HSE06 + SOC predicts that electrons in Ba2Ca2BiSbS in I4mm has a 600 K Seebeck coefficient when doped to 1e+18 carriers per cubic centimeter of -425 μV K⁻¹, a 600 K Seebeck coefficient when doped to 1e+19 carriers per cubic centimeter of -244 μV K⁻¹ and a 600 K Seebeck coefficient when doped to 1e+20 carriers per cubic centimeter of -97 μV K⁻¹.
HSE06 + SOC predicts that n-type conduction in PdF2-type magnesium fluoride has a 600 K Seebeck coefficient when doped to 1e+18 carriers per cubic centimeter of -496 μV K⁻¹, a 600 K Seebeck coefficient when doped to 1e+19 carriers per cubic centimeter of -300 μV K⁻¹ and a 600 K Seebeck coefficient when doped to 1e+20 carriers per cubic centimeter of -126 μV K⁻¹.
HSE06 + SOC gives n-type conduction in Zn2Si2AsP3 in C2, monoclinic a 600 K Seebeck coefficient when doped to 1e+18 carriers per cubic centimeter of -570 μV K⁻¹, a 600 K Seebeck coefficient when doped to 1e+19 carriers per cubic centimeter of -374 μV K⁻¹, a 600 K Seebeck coefficient when doped to 1e+20 carriers per cubic centimeter of -190 μV K⁻¹ and a 600 K Seebeck coefficient when doped to 1e+21 carriers per cubic centimeter of -65 μV K⁻¹.
r2SCAN + SOC predicts that hole-type charge carriers in BiIrSe in P213, cubic (remark: The undoped crystal's own electrons and holes change the coefficient by 10 μV/K or more up to 10¹⁸ per cm³ at 600 K and up to 10¹⁹ at 900 K, and the second set's often at heavier doping and lower temperature too. Those values hang on the gap, and on giving electrons and holes the same relaxation time. r2SCAN usually makes a gap too narrow. HSE06 gives these bands a gap of 1.00 eV) has a 600 K Seebeck coefficient when doped to 1e+18 carriers per cubic centimeter of 552 μV K⁻¹, a 600 K Seebeck coefficient when doped to 1e+19 carriers per cubic centimeter of 427 μV K⁻¹, a 600 K Seebeck coefficient when doped to 1e+20 carriers per cubic centimeter of 236 μV K⁻¹ and a 600 K Seebeck coefficient when doped to 1e+21 carriers per cubic centimeter of 80 μV K⁻¹.
r2SCAN + SOC gives hole-type charge carriers in SrAg2O4 in I41/a, tetragonal (remark: The undoped crystal's own electrons and holes change the coefficient by 10 μV/K or more up to 10¹⁹ per cm³ at 900 K, and the second set's often at heavier doping and lower temperature too. Those values hang on the gap, and on giving electrons and holes the same relaxation time. r2SCAN usually makes a gap too narrow. HSE06 gives these bands a gap of 2.47 eV; The holes are so heavy that they may hop rather than move in bands, which the calculation assumes) a 600 K Seebeck coefficient when doped to 1e+18 carriers per cubic centimeter of 852 μV K⁻¹, a 600 K Seebeck coefficient when doped to 1e+19 carriers per cubic centimeter of 654 μV K⁻¹, a 600 K Seebeck coefficient when doped to 1e+20 carriers per cubic centimeter of 456 μV K⁻¹ and a 600 K Seebeck coefficient when doped to 1e+21 carriers per cubic centimeter of 258 μV K⁻¹.
HSE06 + SOC gives n-type conduction in SrAl2Ge2 in P-3m1, trigonal a 600 K Seebeck coefficient when doped to 1e+18 carriers per cubic centimeter of -83 μV K⁻¹, a 600 K Seebeck coefficient when doped to 1e+19 carriers per cubic centimeter of -92 μV K⁻¹, a 600 K Seebeck coefficient when doped to 1e+20 carriers per cubic centimeter of -128 μV K⁻¹ and a 600 K Seebeck coefficient when doped to 1e+21 carriers per cubic centimeter of -57 μV K⁻¹.
r2SCAN + SOC gives hole-type charge carriers in Ca3SnH2 in Cmcm, orthorhombic (remark: The undoped crystal's own electrons and holes change the coefficient by 10 μV/K or more up to 10¹⁹ per cm³ at 600 K and up to 10²⁰ at 900 K, and the second set's often at heavier doping and lower temperature too. Those values, of which some even have their sign reversed, hang on the gap, and on giving electrons and holes the same relaxation time. r2SCAN usually makes a gap too narrow. HSE06 gives these bands a gap of 0.51 eV) a 600 K Seebeck coefficient when doped to 1e+18 carriers per cubic centimeter of -14 μV K⁻¹, a 600 K Seebeck coefficient when doped to 1e+19 carriers per cubic centimeter of 359 μV K⁻¹, a 600 K Seebeck coefficient when doped to 1e+20 carriers per cubic centimeter of 221 μV K⁻¹ and a 600 K Seebeck coefficient when doped to 1e+21 carriers per cubic centimeter of 117 μV K⁻¹.
r2SCAN + SOC gives n-type conduction in Zn5In2S8 in I-4m2, tetragonal a 600 K Seebeck coefficient when doped to 1e+18 carriers per cubic centimeter of -381 μV K⁻¹, a 600 K Seebeck coefficient when doped to 1e+19 carriers per cubic centimeter of -193 μV K⁻¹ and a 600 K Seebeck coefficient when doped to 1e+20 carriers per cubic centimeter of -64 μV K⁻¹.
r2SCAN + SOC gives n-type conduction in CdSnF6 in R-3, rhombohedral a 600 K Seebeck coefficient when doped to 1e+18 carriers per cubic centimeter of -502 μV K⁻¹, a 600 K Seebeck coefficient when doped to 1e+19 carriers per cubic centimeter of -306 μV K⁻¹ and a 600 K Seebeck coefficient when doped to 1e+20 carriers per cubic centimeter of -130 μV K⁻¹.
r2SCAN + SOC predicts that electrons in Ba3SrNb2O9 in P-3m1 has a 600 K Seebeck coefficient when doped to 1e+18 carriers per cubic centimeter of -746 μV K⁻¹, a 600 K Seebeck coefficient when doped to 1e+19 carriers per cubic centimeter of -548 μV K⁻¹, a 600 K Seebeck coefficient when doped to 1e+20 carriers per cubic centimeter of -350 μV K⁻¹ and a 600 K Seebeck coefficient when doped to 1e+21 carriers per cubic centimeter of -156 μV K⁻¹.
r2SCAN + SOC gives holes in Ba4HfO6 in R-3c a 600 K Seebeck coefficient when doped to 1e+18 carriers per cubic centimeter of 689 μV K⁻¹, a 600 K Seebeck coefficient when doped to 1e+19 carriers per cubic centimeter of 492 μV K⁻¹, a 600 K Seebeck coefficient when doped to 1e+20 carriers per cubic centimeter of 299 μV K⁻¹ and a 600 K Seebeck coefficient when doped to 1e+21 carriers per cubic centimeter of 138 μV K⁻¹.
HSE06 + SOC predicts that hole-type charge carriers in ZnMoN2 in P63mc, hexagonal has a 600 K Seebeck coefficient when doped to 1e+18 carriers per cubic centimeter of 368 μV K⁻¹, a 600 K Seebeck coefficient when doped to 1e+19 carriers per cubic centimeter of 304 μV K⁻¹ and a 600 K Seebeck coefficient when doped to 1e+20 carriers per cubic centimeter of 134 μV K⁻¹.